First-principles data

According to HSE06, Sc₂InGaN₄ [P2/m] has a theoretical VBM–CBM gap of 2.80 eV. At the PBEsol level, Zn₄SeS₂Te [I4̄] (+2% biaxial (100) strain at constant perpendicular cell length) shows a lowest q = 0 optical phonon frequency ν_opt (minus sign if imaginary) of 72.42 cm^-1, an average high-frequency dielectric constant of 7.335 and a long-wavelength refractive index n∞ averaged over polarisation directions of 2.708. At the PET-OMat-S (machine-learned potential) level, Hf₂Sn [I4/mcm] shows a cell volume per atom of 22.4 Å³ per atom. At the r2SCAN+SOC level, SrLaPdIn [F-43m] shows a cell volume per atom of 28.5 Å³ per atom. At the PBEsol level, TaSi [P2₁3] shows a bulk modulus B0 of 206 GPa. According to r2SCAN+SOC, Fr₂Tl₂I₃Br [Pm] (ε_[001] = +1%, uniaxial) has a theoretical minimum vertical band gap of 3.062 eV. According to HSE06, Y3Tl3S3TeSe2 [Cm] has a cell volume per atom of 28.7 Å³ per atom. According to HSE06, Cs₂TeBr₃Cl₃ [Cm] has a polycrystalline shear wave velocity of 1.119 km/s and a θD^el of 111.1 K.